compound; space group; system; functional; ionization potential (IP) [eV]
orthorhombic yttrium orthoscandate (YScO3); Ibca; (011) face, Y2Sc2O6-terminated, with O beneath, from the bulk band edges; r2SCAN; 5.22